When the rhombohedral RhBO$_{3}$ (10-14) surface [R-3c] (outermost layer O, subsurface RhBO, from the bulk band edges) is calculated with HSE, the ionisation energy is 7.57 eV.
When the monoclinic RhSi$_{3}$P$_{3}$ (100) surface [P2$_{1}$] (outermost layer a half layer of Si, subsurface P, P, Si and Si, from the bulk band edges) is calculated with r²SCAN, the ionisation energy is 5.50 eV.
When the (10-10) surface of hexagonal neodymium beryllium chromium sulfide (Nd$_{3}$BeCrS$_{7}$) [P6$_{3}$] (outermost layer Nd, subsurface S, S and BeS, from the bulk band edges) is calculated with HSE (remark: 4f levels left out), the ionisation energy is 3.00 eV.
We ran r2SCAN+U on the (001) surface of monoclinic titanium vanadium oxide (TiVO$_{4}$) [C2/m] (outermost layer O, subsurface O and Ti, from the bulk band edges) and found that its ionisation energy is 5.84 eV.